PBE run on CrBi2SnO6 (R3) finished: D(E) averaged from about 0.2 eV below to about 0.2 eV above EF = 0.227 states/eV per atom, spin polarization ratio near the Fermi energy = -20.42 %, largest single-site spin moment (m_max) = 2.860 Bohr magnetons
rev-vdW-DF2 run on ordered Ge0.25Si0.75C (Pmm2, No. 25), -1% (001) biaxial strain finished: D(E) averaged from about 0.2 eV below to about 0.2 eV above EF = 0.188 states/eV per atom, energy relative to the unstrained structure = 2.745 meV atom⁻¹, avg. in-plane stress (+ = tension) = -3.849 GPa
RPBE run on ZnGeSi2P4 (I-4, No. 82) finished: D(E) averaged from about 0.2 eV below to about 0.2 eV above EF = 0.235 states/eV per atom
PBEsol run on PdFe2Co (P3m1, No. 156) finished: D(E) averaged from about 0.2 eV below to about 0.2 eV above EF = 1.076 states/eV per atom, Fermi-surface average of vF = 2.408 10⁵ m/s, spin polarization ratio near the Fermi energy = -66.92 %, largest single-site spin moment (m_max) = 2.715 Bohr magnetons, unscreened plasma energy averaged over polarisation directions = 5.195 eV, basal-plane Drude plasma energy ħω_p = 5.560 eV
PBEsol run on Ti2HfCN2 (Immm, No. 71), -1.6% (100) biaxial strain finished: D(E) averaged from about 0.2 eV below to about 0.2 eV above EF = 0.312 states/eV per atom, energy relative to the unstrained structure = 10.16 meV atom⁻¹, avg. in-plane stress (+ = tension) = -10.03 GPa
RPBE run on TaCrP8 (C2, No. 5), -2% (001) biaxial strain finished: D(E) averaged from about 0.2 eV below to about 0.2 eV above EF = 0.246 states/eV per atom
r2SCAN run on Ta3Ge2Si4 (C2), +2% uniaxial strain along [100] finished: D(E) averaged from about 0.2 eV below to about 0.2 eV above EF = 0.334 states/eV per atom, energy relative to the unstrained structure = 5.926 meV atom⁻¹, uniaxial stress (tension positive) = 6.182 GPa
LDA run on In3N2As (P3m1, No. 156) finished: D(E) averaged from about 0.2 eV below to about 0.2 eV above EF = 0.162 states/eV per atom